Computed values

1. cubic platinum dialuminide (space group Fm-3m, #225), Sn_Pt defect, chemical-potential range limited by precipitation of the pure elements or by vacancies forming spontaneously, without other compounds as competing phases: optB86b-vdW on r2SCAN geometries (remark: not checked against measurements) heat of solution of bulk tin at the Pt-rich limit 2.76 eV, heat of solution of bulk tin at the Al-rich limit 0.11 eV
2. the aqueous cleavage of the Si-N bond of SiF3-N(SiH3)2 (a cluster model of silicon nitride) by HF, 2 further explicit waters, etchant at 1 mol/L, associative path: ωB97M-V/C-PCM//B3LYP-D4 (remark: this method missed its lab check; ωB97M-V's Si-N barriers are far below those from measured etch rates) Gibbs energy of activation at 25 °C taken as the largest increase from the reactants or any preceding minimum 42.7 kJ/mol, base-10 logarithm of the per-bond Eyring rate in s⁻¹ at 25 °C and an etchant concentration of 1 mol L⁻¹ 5.3
3. hexagonal wurtzite AlN(0001) slab between the Ti-terminated (111) surfaces of two TiN electrodes shorted together, 8 cation planes thick, rock-salt TiN strained to fit the film, abrupt single-domain model, with 1/3 N added for each outermost cation at its top interface, polarized away from the top interface, planes counted from the interface that the polarization points away from: r2SCAN+rVV10 (remark: not checked against measurements) mean cation Bader charge q_Bader in cation plane 1 2.40 e, mean cation Bader charge q_Bader in cation plane 2 2.39 e, mean cation Bader charge q_Bader in cation plane 3 2.40 e, mean cation Bader charge q_Bader in cation plane 4 2.40 e, mean cation Bader charge q_Bader in cation plane 5 2.40 e, mean cation Bader charge q_Bader in cation plane 6 2.40 e
4. monoclinic ZrO2(010) between TiN(001) electrodes with 5.5 more O per nm², N atom (bonded to 6 Ti at 2.04 to 2.26 Å; 2.0 Å from the defect's centre; 4.3 Å into the electrode from the electrode's other outer plane) at interstitial H (3.3 Å into the electrode from the electrode's outer plane) in a stack: r2SCAN ΔSCF (remark: atoms' shifts narrowly missed their lab check; one small model of the interface; a lower structure may be missing) N 1s core-level shift relative to the same atom in the defect-free structure -0.19 eV
5. hexagonal lanthanum sesquioxide (space group P-3m1, #164), C_O defect, net spin moment: 1 μB for charge +1, 2 μB for charge 0, metastable defect configuration for charge +1: HSE06 + one-dimensional multiphonon theory (remark: one charge is never the lowest (negative U); a lower electronic state was found; the host also self-traps holes; depends on where the coupling is taken; such values missed their lab check badly, and real capture can be far faster) direct MPE hole capture cross section at 300 K (initial charge 0) 1.3e-18 cm², direct MPE hole capture cross section at 150 K (initial charge 0) 2.7e-19 cm², direct MPE hole capture cross section at 450 K (initial charge 0) 5.6e-18 cm², direct multiphonon hole capture coefficient at 300 K for the defect in charge state 0 9.9e-12 cm³/s, apparent activation energy Eσ for hole capture at charge 0, from the cross-section near 300 K 0.09 eV
6. amorphous oxide of In and Zn in the atomic ratio 2:1, O atom (bonded to 4 In; 3.80 Å from the defect) at an O vacancy holding one H (charge -1; as H on metal; the missing O was bonded to 2 In and 2 Zn; nearest metals Zn at 1.8 Å, In at 1.8 Å, Zn at 2.3 Å, In at 2.3 Å and Zn at 3.3 Å): HSE06 on r2SCAN geometries (remark: such values missed their lab check; a learned potential made the glass; the structure isn't a minimum in HSE06; it may ionize in a larger cell; metals trap two of the electrons, and in HSE06 such forms are almost never as stable as charge +1) ¹⁷O C_Q -1.68 MHz
7. Ar diffusion along the coincidence interface of Rh(111) with Ti-terminated TiN(111), matched at 16:13 surface cells, rotated by 13.9°, TiN strained by -0.4% and -0.4%: r2SCAN meta-GGA (remark: this method missed its lab check; an idealized interface) Q along [-101] (formation + migration) 2.49 eV, Q along [1-21] (formation + migration) 2.49 eV, minimum activation energy over directions, referenced to bulk diffusion -0.22 eV, activation energy in the easiest direction minus the bulk value, plus the segregation energy -1.11 eV
8. one F atom replacing one O atom in amorphous In-Ga-Zn oxide (In:Ga:Zn atomic ratio 5:1:3), oxygen site, original nearest neighbors: Ga 1.88 Å, In 2.16 Å, In 2.18 Å, In 2.23 Å: DD-PBE0 (remark: a learned potential made the glass; not checked against measurements; one site in one model) Fermi level, counted upwards from the conduction band minimum, at which the ion takes two electrons and parts into a neutral O vacancy and a distant ion (charge +1) 0.73 eV
9. monoclinic gallium sesquioxide, Be_Ga–C_O pair, defect charge +1, 3-fold O site (O–Ga 1.84–1.94 Å) and 4-fold Ga site (Ga–O 1.84–1.87 Å): r2SCAN meta-GGA (remark: such values missed their lab check, which had only other elements) initial-state Ga 2p core-level binding energy shift relative to the pristine crystal for an atom 2.3 Å from the defect center 0.21 eV, initial-state Ga 2p core-level binding energy shift relative to the pristine crystal for an atom 2.9 Å from the defect center 0.82 eV, initial-state Ga 2p core-level binding energy shift relative to the pristine crystal for an atom 3.5 Å from the defect center 0.27 eV, initial-state Ga 2p core-level binding energy shift relative to the pristine crystal for an atom 3.8 Å from the defect center 0.12 eV, initial-state Ga 2p core-level binding energy shift relative to the pristine crystal for an atom 4.0 Å from the defect center 0.77 eV
10. interface model of monoclinic HfO2(001) on a-SiO2, O atom (bonded to 2 Si at 1.60 to 1.61 Å with an angle of 145°; 7.5 Å from the defect's centre; 4.9 Å into the amorphous SiO2 from the other interface) at interstitial H (charge +1; 1.3 Å into the amorphous SiO2 from the interface) in a stack: HSE06 hybrid DFT (remark: one small model of the interface) O IAO charge (ground state) -0.92 e
11. rutile tin(IV) oxide (space group P42/mnm, #136), Be_Sn defect, q = -2, with off-site relaxation of the beryllium atom: HSE06 hybrid DFT shortest Be–O distance among the neighbors of Be and of its initial site 1.61 Å, stretching constant k(Be–O) for the nearest O among atoms neighboring Be or its starting site 7.1 eV/Å², d(Be–O) for the 2nd–3rd closest O neighboring Be or its starting site 1.65 Å, Be–O bond-stretching force constant k (2nd–3rd closest O among the neighbours of Be and of its original site) 4.6 eV/Å², Be–O distance (4th to 5th nearest O among the neighbors of Be and of its initial site) 2.63 Å, longitudinal spring constant between beryllium and its 4th through 5th nearest oxygen atoms among the neighbors of its relaxed and initial positions -1.8 eV/Å²
12. uncovered (0001) face of cobalt, surface Co atom (bonded to H and 9 Co, and to Si of the adsorbate; 0.1 Å above the adsorbate-free surface's top heavy atom; one of 3 alike) beside reacted SiH3Cl (split into ClH2Si (on Co) and H (on Co)), adsorption density 1.19 nm⁻²: RPBE ΔSCF on r2SCAN+rVV10 geometries (remark: its lab check passed, but had no case like this; its calibration, in a metal, may not carry over; other products may be lower; about the mean of a spin-split line) Co 2p3/2 binding energy (referenced to the Fermi level, calibrated to one measured line) 778.32 eV
13. amorphous oxide with a metal composition of In:Ga:Zn = 2:3:1, O atom (bonded to 2 In and 1 Ga; 3.36 Å from the defect) at an O vacancy holding one H (charge +1; as H on metal; the missing O was bonded to 1 In, 1 Ga and 2 Zn; nearest metals Zn at 1.9 Å, Zn at 2.0 Å, Ga at 2.1 Å, In at 2.4 Å and In at 3.3 Å): r2SCAN meta-GGA (remark: not checked against measurements; a learned potential made the glass; without the cell's charged background, about 0.2 eV higher per unit of positive charge; with the core hole its sign may differ) O 1s binding energy shift in the initial-state approximation, relative to the O mean in the pristine film 0.06 eV, initial-state O 1s core-level binding energy shift relative to the same atom in the defect-free structure 0.21 eV
14. rutile titanium(IV) oxide (space group P42/mnm, #136), Au_Ti defect, spin magnetic moments of 0 and 1 μB in charge states -1 and -2, respectively: HISS (remark: depends on the cell's size; a lower state was found; such barriers missed their lab check, and real ones can be far lower) Marcus barrier for electron capture in charge state -1 0.00 eV
15. Hf (space group P63/mmc), interstitial F, under 1 bar each of HF and H2, if no compound forms: r2SCAN+rVV10 on rescaled r2SCAN geometries (remark: not checked against measurements; beyond the dilute limit, so only a formal value) log10 of the fluorine solubility (atoms per host atom) at 100 °C 12.6, log10 of the fluorine solubility (atoms per host atom) at 400 °C 5.1, log10 of the fluorine solubility (atoms per host atom) at 800 °C 1.6
16. wurtzite gallium mononitride, B_N defect, net charge -1, 1 unpaired e⁻, 1E20 defects/cc, temperature 300 K, relaxation-time approx., free-carrier scattering omitted: PBEsol (partly with r2SCAN force constants) + T-matrix and Boltzmann transport (remark: the same calculation in r2SCAN missed its lab check on dopants that give free carriers; the defect's scattering is probably a little low; leaves out scattering by the defect's spin or reorientation; the change in the bonds probably reaches beyond the atoms calculated; from a small supercell, whose images affect the defect strongly) phonon frequency at 50% cumulative lattice thermal conductivity 2.5 THz, phonon MFP Λ at κ_cum/κL = 50% 160 nm
17. amorphous InGaZnO4 with 6.9 OH per nm², band of the O-H stretch of weakly hydrogen-bonded OH bonded to Ga and W (one mode per cell) at the reacting site before the step O-WF5* + H2O → O-WF4(OH)* + HF (earlier: WF6 binds at O-H and loses F as HF), 1.2 nm² cell: DFT (PBEsol) (remark: not checked against measurements; one small patch, and a learned potential made the glass) integrated IR absorption intensity per cell, polarised along the surface normal 53 km/mol
18. α-In2Se3-structured bilayer In2S3 with cation coordination 4-6-6-4 and site sequence AbBcA BaCcB from bottom to top, under -4% biaxial strain, stacking listed bottom to top, anions in uppercase: rev-vdW-DF2 (remark: not checked against measurements; a layer's own planes slip at some shifts, so it may keep its form only by symmetry) VBM relative to the vacuum level above -5.419 eV, conduction band minimum relative to the top vacuum level -4.457 eV
19. dissociation of adsorbed CH2C(O)CHC(CH)O into adsorbed CH2C(O)CHC(C)O and H on Rh(100): r2SCAN+rVV10//rev-vdW-DF2 (remark: the same calculation in rev-vdW-DF2 missed its lab check) activation barrier relative to the adsorbed reactant 0.69 eV
20. 6-atom iron cluster supported on bare β-Si3N4(0001), no chemical reaction with the support: DFT (PBEsol) (remark: the same calculation in r2SCAN+rVV10 missed its lab check; its magnetic state differs between methods; the surface is metastable, as it has a lower form; the flat form isn't level) relative energy of the upright or heaped isomer with respect to the flat-lying isomer 0.79 eV
21. gaseous BPhCl2, name: dichloro(phenyl)borane: ωB97M-V//ωB97X-D3(BJ) C 2p character of the excess-electron orbital in the relaxed anion 56 %, B 2p character of the excess-electron orbital in the relaxed anion 26 %, Cl 3p character of the excess-electron orbital in the relaxed anion 9 %, fraction of the excess-electron orbital not spanned by the occupied free-atom shells at the anion equilibrium geometry 10 %, RMS radius of the excess-electron orbital in the relaxed anion 2.4 Å
22. single O atom inserted into amorphous W4N, without zero-point correction, top of the lowest-barrier long-range migration path in one cell, tungsten neighbors at 1.91, 1.99 and 2.04 Å: PBEsol on rescaled r2SCAN geometries (remark: not checked against measurements; a most stable site has a host atom moved to another place, and a lower one may have been missed; for H in metallic glasses such barriers are mostly above the measured ones; a learned potential made the glass) diffusion barrier 2.36 eV
23. amorphous-phase In2O3, O atom (bonded to 4 In; 3.07 Å from the defect) at interstitial H (charge -1; as H on metal; nearest metals In at 2.0 Å, In at 2.1 Å, In at 2.4 Å, In at 2.8 Å and In at 3.3 Å): r2SCAN meta-GGA (remark: such values missed their lab check; a learned potential made the glass; usually not the lowest form at this charge) ¹⁷O C_Q -1.86 MHz, electric field gradient asymmetry parameter 0.26
24. the reaction NiCl2* + Si* → NiCl* + SiCl* on Ni/Si-terminated NiSi(010) (axes b < a < c): harmonic transition-state theory on RPBE//rev-vdW-DF2 (remark: the barrier may be too low, as DFT didn't follow the whole path) log10 of the forward reaction rate per site in s⁻¹ at unit coverages and 200 °C 9.1, log10 of the forward reaction rate per site in s⁻¹ at unit coverages and 300 °C 9.8, log10 of the forward reaction rate per site in s⁻¹ at unit coverages and 400 °C 10.2, log10 of the reverse rate constant in s⁻¹ at 300 °C, per site at unit coverages 3.7
25. clean (111) surface of bixbyite Y2O3, ligand transfer O* + Hacnac → O-H* + acnac* (acnac = 4-iminopent-2-en-2-olate), which hands acnac to a top Y atom (originally bonded to 5 O), 1.94 nm^2 surface supercell: r2SCAN+rVV10 ZPE correction to Ea (from the adsorbed state) -0.11 eV, change in zero-point energy from the separated reactants to the transition state -0.09 eV, ΔZPE of adsorption before reaction 0.01 eV
26. single Zn adatom at an A step (with a square microfacet) of Ru(0001): r2SCAN+rVV10 (remark: this method missed its lab check on barriers; the slab's magnetism may be an artefact) Ea for hopping on the upper terrace 0.096 eV, activation energy for adatom hopping along the foot of the step 0.487 eV, Ehrlich–Schwoebel barrier for hopping (step-descent saddle energy minus terrace saddle energy) 0.264 eV
27. single Zn atom adsorbed on Ir(111), no chemical reaction with the support: DFT (PBEsol) (remark: the same calculation in r2SCAN+rVV10 missed its lab check) energy released on adsorbing a free atom from vacuum (positive if exothermic) 1.94 eV
28. sapphire (aluminum(III) oxide), Ge_Al–Zn_Al pair, charge 0, atom: Ge with 6 O at 1.89 to 1.91 Å, part of the defect: PBEsol ΔSCF on r2SCAN geometries (remark: such values missed their lab check) Ge 2p core-level shift with respect to Ge_Al in the +1 charge state -0.66 eV
29. reaction Ru(EtCp)2* → Ru(EtCp)* + (EtCp)* on Al-terminated RuAl(100) precovered with 1.9 CH3CH(CH2)CH3 per nm², cell cross-section 1.61 nm^2: harmonic transition-state theory on rev-vdW-DF2 (remark: this method missed its lab check on clean surfaces' barriers; the path may rise further; only an estimate, as no saddle converged; may be too fast, as any rise to the separated fragments isn't counted) 200 °C forward rate constant, log10(k/s⁻¹) -14.2, 300 °C forward rate constant, log10(k/s⁻¹) -9.6, 400 °C forward rate constant, log10(k/s⁻¹) -6.4, log10(reaction probability per collision from the gas) at 300 °C, site blocking by the layer ignored -17.5
30. amorphous Ga-Zn oxide (Ga:Zn = 5:1), O atom (bonded to 3 Ga; 2.32 Å from the defect) at an O vacancy (charge +2; the missing O was bonded to 4 Ga; nearest metals Ga at 2.0 Å, Ga at 2.1 Å, Ga at 2.3 Å, Ga at 2.4 Å and Ga at 3.6 Å): r2SCAN meta-GGA (remark: not checked against measurements; a learned potential made the glass; without the cell's charged background, about 0.2 eV higher per unit of positive charge; with the core hole its sign may differ) O 1s binding energy shift in the initial-state approximation, relative to the O mean in the pristine film 0.64 eV, initial-state O 1s core-level binding energy shift relative to the same atom in the defect-free structure 0.65 eV
31. cubic gallium monoarsenide (space group F-43m, #216), Au_Ga at the As core of the 90° Shockley partial dislocation, Burgers vector 1/6⟨112⟩, line along ⟨110⟩, glide plane (111), core structure: glide set, with the double-period reconstruction, one defect per 16.0 Å of line: HSE06 on r2SCAN geometries (remark: the same calculation in r2SCAN missed its lab check in Si; includes the potential of a charged line, which depends on the cell) Eb to the dislocation (Eb > 0 attractive), EF at midgap, q_core = -2, q_bulk = -1 1.31 eV, dislocation binding energy of the defect with charge -1, positive if attractive 1.26 eV, dislocation binding energy of the defect with charge -2, positive if attractive 1.32 eV
32. gas-phase protolysis TiCpCl3 + N2H4 → Ti(NH2NH)CpCl2 + HCl: CCSD(T)//ωB97X-D3(BJ) (remark: the same calculation in ωB97M-V missed its lab check on transition metals' reaction enthalpies) heat of reaction ΔH at 298 K 9.4 kJ/mol